crystal & system & method & remark & ΔΦ_B for electrons (P away from electrode − P toward electrode) [eV] & effective screening length of the electrodes [angstrom] \\
\hline
ferroelectric orthorhombic (Pca2_1) Hf0.5Zr0.5O2(111) sandwiched between short-circuited Ir(111) electrodes & 6 cation planes thick, ordered alloy, fcc Ir strained to fit the film, abrupt single-domain model, polarization counted from cubic fluorite, with 1/2 O added and 1/2 H added for each outermost cation at its top interface, at the bottom electrode & r²SCAN+rVV10 & this method missed its lab check; includes any change in the interface's bonding & -0.09 & -0.012 \\